First-principles data

Q: What does r2SCAN+rVV10 give for the band of the Si-H stretch of SiH bonded to three Si (2 modes per cell) at the reacting site after the step Si2H6(g) → SiH3* + SiH3* (at two bonded surface atoms (bare Ge and bare Ge)) on otherwise H-covered Si(110) (1.3 nm² cell) (remark: the product may have lower forms)?
A: The harmonic wavenumber of the band's lowest mode is 2158 cm-1 and the harmonic wavenumber of the band's highest mode is 2163 cm-1.

Q: What does r2SCAN+rVV10 give for the band of the rock of NH2 bonded to Si (mixed with the bend of NH bonded to two Si; 7 modes per cell) at the reacting site before the step N-MoF5* + NH3 → N-MoF4(NH2)* + HF (earlier: MoF6 binds at N-H and loses F as HF; one surface proton had also moved) on β-Si$_{3}$N$_{4}$(0001) (NH$_{2}$: 6.0 nm⁻², NH: 6.0 nm⁻²) (1.5 nm² surface cell) (remark: such values missed their lab check in r2SCAN+rVV10; less sure, as it couples to atoms that were held)?
A: The harmonic wavenumber of the band's lowest mode is 799 cm-1, the harmonic wavenumber of the band's highest mode is 888 cm-1, the harmonic wavenumber (as seen by a field normal to the surface) is 874 cm-1 and the harmonic wavenumber (as seen by a field parallel to the surface) is 841 cm-1.

Task: estimate the r2SCAN+rVV10 result for the band of the umbrella of CH3 bonded to N (4 modes per cell) at the reacting site after the step Hf(NEtMe)4 → Hf(NEtMe)3* + NEtMe* on bare α-quartz SiO2(0001), closed by siloxane bridges (1.4 nm² cell) (remark: such values missed their lab check in r2SCAN+rVV10; the product may have lower forms).
Answer: harmonic wavenumber of the band's lowest mode 1433 cm-1 and harmonic wavenumber of the band's highest mode 1456 cm-1

Q: What does r2SCAN+rVV10 give for the band of the antisymmetric deformation of CH3 bonded to N (11 modes per cell) at the reacting site after the step Si-H* + Hf(NMe2)4 → Si-Hf(NMe2)3* + HNMe2 on Si0.5Ge0.5(100)-(2×1), with one H on each dimer atom (1.2 nm² cell) (remark: one random arrangement of the alloy; the product may have lower forms)?
A: The harmonic wavenumber of the band's lowest mode is 1436 cm-1 and the harmonic wavenumber of the band's highest mode is 1508 cm-1.

Q: What does r2SCAN+rVV10 give for the band of the bend of CH bonded to two C and Hf (mixed with the C-C stretch of CH bonded to two C and Hf; the 4th highest in wavenumber of 8 such; 3 modes per cell) at the reacting site after the step O-H* + Hf(MeCp)2Me(OMe) → O-Hf(MeCp)2(OMe)* + CH4 on hydroxylated α-Al$_{2}$O$_{3}$(0001) slab bearing 15.3 bridging OH per square nanometer of surface (1.4 nm² surface cell) (remark: such values missed their lab check in r2SCAN+rVV10; the product may have lower forms)?
A: The harmonic wavenumber of the band's lowest mode is 1061 cm-1 and the harmonic wavenumber of the band's highest mode is 1096 cm-1.

Task: estimate the r2SCAN+rVV10 result for the band of the umbrella of CH3 bonded to C (mixed with the wag of CH2 bonded to C and N; 3 modes per cell) at the reacting site after the step Ge-H* + Hf(NEtMe)4 → Ge-Hf(NEtMe)3* + HNEtMe on H–Ge(100)(2×1) with one Ge–H bond per dimer atom (1.3 nm² surface cell) (remark: the product may have lower forms).
Answer: harmonic wavenumber of the band's lowest mode 1383 cm-1, harmonic wavenumber of the band's highest mode 1399 cm-1, harmonic wavenumber (as seen by a field normal to the surface) 1390 cm-1 and harmonic wavenumber (as seen by a field parallel to the surface) 1398 cm-1

Q: What does r2SCAN+rVV10 give for the band of the bend of OH bonded to two Hf (the lower in wavenumber of 2 such; 2 modes per cell) at the reacting site before the step O-H* + HfBr4 → O-HfBr3* + HBr on hydroxylated ($\bar{1}$11) surface of monoclinic HfO$_{2}$ with 2.3 terminal OH/nm² and 2.3 bridging OH/nm² (1.3 nm² surface cell) (remark: such values missed their lab check in r2SCAN+rVV10)?
A: The harmonic wavenumber of the band's lowest mode is 923 cm-1 and the harmonic wavenumber of the band's highest mode is 944 cm-1.

Q: What does r2SCAN+rVV10 give for the band of the umbrella of SiH3 bonded to Si (2 modes per cell) at the reacting site after the step Si2H6(g) → SiH3* + SiH3* (at the two atoms of one dimer (bare Si and bare Si)) on otherwise hydrogen-passivated Si$_{0.25}$Ge$_{0.75}$(001)-2×1 surface (2.5 nm² surface cell) (remark: the product may have lower forms)?
A: The harmonic wavenumber of the band's lowest mode is 849 cm-1, the harmonic wavenumber of the band's highest mode is 865 cm-1, the harmonic wavenumber (as seen by a field normal to the surface) is 865 cm-1 and the harmonic wavenumber (as seen by a field parallel to the surface) is 850 cm-1.